Simulation summary

r2SCAN+rVV10 run on BiInTe (space group Pnma) finished: bulk modulus = 25 GPa